First-principles data

We ran HSE06-D3(BJ)//r2SCAN+rVV10 on the etch step (*Si)2(*SiH)SiCl + Cl(g) → (*Si)(*SiH)SiCl2 + *Si• (Cl• breaking the Si-Si back bond) on Si(100)-(2×1) slab fully H-capped at the dimers, one H per dimer atom (1.18 nm² cell) (remark: not checked against measurements; without the halogen atom's spin-orbit coupling) and found that its reaction energy (from the separated reactants to the product) is -1.61 eV.

When the reaction AlH(acac)* → Al(acac)* + H* on Al-terminated NiAl(100) (acac: acetylacetonate) is calculated with r2SCAN+rVV10//rev-vdW-DF2 (remark: this method puts whole depositions too far uphill), the reaction energy (each species adsorbed separately) is 0.31 eV.

We ran rev-vdW-DF2 on the elementary step Rh(CH3)(PF3)2* + H* → Rh(PF3)2* + CH4* on Rh(100) (remark: this method puts whole depositions too far uphill; a bond is so stretched that an adsorbate may be little more than its pieces; a ligand is bound by another atom than usual) and found that its reaction energy (each species adsorbed separately) is 0.03 eV.

When the reaction Al(CH3)(Cp)* → Al(CH3)* + (Cp)* on Al/Ru-terminated RuAl(110) is calculated with rev-vdW-DF2 (remark: this method puts whole depositions too far uphill; an adsorbate's ring lies on the surface, and has nearly left its metal), the reaction energy (each species adsorbed separately) is -0.39 eV.

When the reaction Al(hfac)I* → AlI* + hfac* on Al/Cu-terminated θ-CuAl2(101) (hfac: hexafluoroacetylacetonate) is calculated with RPBE//rev-vdW-DF2 (remark: this method puts whole depositions too far uphill; the surface itself rearranges), the reaction energy (each species adsorbed separately) is 0.95 eV.

When the reaction NH2* → NH* + H* (decomposition of an adsorbed fragment; the group's H moves to a surface Ge atom that is three or more bonds from its site, and its N atom bonds to a surface Ge atom that is bonded to its site) at the two atoms of one dimer (Ge-NH2 and Ge-H) on otherwise clean germanium (001)-(2×1) surface (2.56 nm² cell) is calculated with r2SCAN+rVV10 (remark: not checked against measurements), the reaction energy is 0.65 eV and the reaction energy (to the product, at the best site found) is 0.51 eV.

We ran optB88-vdW//rev-vdW-DF2 on the reaction SiI3CH3* → CH3* + SiI3* on Mo/Si-terminated tetragonal MoSi2(110) (remark: not checked against measurements) and found that its reaction energy (each species adsorbed separately) is 0.40 eV.

When the TiSi2(131) surface step CH3CH2CH2CH(ad) → CH3CH2CH2C(ad) + H(ad) (Strukturbericht C54, Si/Ti-terminated, cell edges a < b < c) is calculated with optB88-vdW//rev-vdW-DF2 (remark: not checked against measurements), the reaction energy (each species adsorbed separately) is 0.15 eV.

We ran optB88-vdW//rev-vdW-DF2 on the reaction NiCp2* → Ni(Cp)* + (Cp)* on Ni/Si-terminated NiSi(010) (axes b < a < c) (remark: this method puts whole depositions too far uphill) and found that its reaction energy (each species adsorbed separately) is -2.41 eV.

When CHOH* → CH* + OH* on CH3C-precovered Ir(111) (5.8 CH3C/nm²) (1.03 nm² cell) is calculated with rev-vdW-DF2 (remark: not checked against measurements), the reaction energy (each species adsorbed separately) is -0.20 eV.

We ran RPBE//rev-vdW-DF2 on the reaction Zr(CH3)* + H* → Zr* + CH4* on Al-terminated D023-ZrAl3(110) (remark: this method puts whole depositions too far uphill) and found that its reaction energy (each species adsorbed separately) is 0.13 eV.

When the elementary step SiFI* → SiI* + F* on the Si-terminated (210) surface of HfSi (cell with b < c < a) is calculated with optB88-vdW//rev-vdW-DF2 (remark: not checked against measurements), the reaction energy (each species adsorbed separately) is -0.35 eV.

When the etch step (*O)2SiF2 + Cl2(g) → (*O)SiClF2 + *OCl (Cl2 breaking the Si-O back bond; once the site has reacted with 1 HF) on a-SiO2 (1.4 free OH nm⁻²) (at the Si that starts bonded to F at 1.58, F at 1.58, O at 1.59 and O at 1.61 Å, whose 1.61 Å bond breaks, 1.45 nm² cell) is calculated with HSE06-D3(BJ)//r2SCAN+rVV10 with a ωB97M-V cluster correction (remark: not checked against measurements; one patch of a glass that a learned potential made; one site of one small amorphous model; other bonds change too; the surface is metastable, as it has a lower form), the reaction energy (from the separated reactants to the product) is 0.53 eV.

When CH2CN* → CHCN* + H* on Co/Si-terminated CoSi2(110) is calculated with optB88-vdW//rev-vdW-DF2 (remark: not checked against measurements), the reaction energy (each species adsorbed separately) is 0.36 eV.

We ran r2SCAN+rVV10//rev-vdW-DF2 on the dissociation of adsorbed CH3CH2OH into CH3CHOH* and H* on Ru(0001) bearing 2.9 trimethylenemethane per nm² (1.02 nm² cell, tmm: trimethylenemethane) (remark: not checked against measurements) and found that its reaction energy (each species adsorbed separately) is 0.23 eV.

When CHCHCCHC* → CHCHCCC* + H*, Al/Cu-terminated η2-CuAl(001), axes b < c < a is calculated with rev-vdW-DF2 (remark: not checked against measurements), the reaction energy (each species adsorbed separately) is 0.41 eV.

We ran r2SCAN+rVV10//rev-vdW-DF2 on the reaction CO* → C* + O* on Si-terminated ZrSi2(021) (axes c < a < b) (remark: not checked against measurements) and found that its reaction energy (each species adsorbed separately) is -1.96 eV.

When the ligand transfer F* + AlCl(CH3)2 → CH3* + AlFCl(CH3), which hands CH3 to a top Al atom (originally bonded to 6 F; already with 1 CH3 in place of as many F) on α-AlF3(01-12) at its sixfold-coordinated site (1.92 nm² cell) is calculated with rev-vdW-DF2//r2SCAN+rVV10 (remark: not checked against measurements; the product has a lower form), the reaction energy (from the separated reactants to the separated products) is 1.93 eV and the desorption energy of the gaseous product is 2.23 eV.

When the reaction H2* → 2 H* on Mo(110) precovered with 12.5 NH per nm² (1.12 nm² cell) is calculated with RPBE//rev-vdW-DF2 (remark: not checked against measurements), the reaction energy (each species adsorbed separately) is -0.44 eV.